Q: What does linear response in r2SCAN give for AgN4Sr8 (space group R-3m)?
A: The λ_ep is 0.09.

Task: estimate the linear response in PBEsol result for AlGeZr4 (space group I422).
Answer: λ_ep 0.38

Task: estimate the linear response in r2SCAN result for N4Sc5Zr (space group C2/m).
Answer: λ_ep 0.24

Task: estimate the linear response in r2SCAN result for Sc2AlSi (space group Amm2).
Answer: λ_ep 0.24

Task: estimate the linear response in r2SCAN result for O6Sc5 (space group C2/m) (spin-orbit: if heavy).
Answer: λ_ep 0.39

Q: What does linear response in r2SCAN give for Al5Cu7Zr (space group Imm2)?
A: The λ_ep is 0.23.

Task: estimate the linear response in r2SCAN result for β1-AlCu3.
Answer: λ_ep 0.30

Task: estimate the linear response in r2SCAN result for InNTi2 MAX phase.
Answer: λ_ep 0.45

Q: What does linear response in r2SCAN give for H4NiSc (space group Cmc2_1)?
A: The λ_ep is 0.35.

Q: What does linear response in r2SCAN give for CuSi3Sr2 (space group Fmmm)?
A: The λ_ep is 0.10.

Q: What does linear response in r2SCAN give for BaGa6Pd (space group P4/mmm)?
A: The λ_ep is 0.48.

Task: estimate the linear response in r2SCAN result for BaZn (space group Pm-3m).
Answer: λ_ep 0.57

Task: estimate the linear response in r2SCAN result for LaMoGe3 (space group P63/mmc).
Answer: λ_ep 1.25

Task: estimate the linear response in r2SCAN result for MoScSi (space group Pnma).
Answer: λ_ep 0.23

Task: estimate the linear response in PBEsol result for MgN4Ti3 (space group Cmmm).
Answer: λ_ep 0.52

Q: What does linear response in r2SCAN give for Ir3Sm3Zn (space group Cmcm)?
A: The λ_ep is 0.70.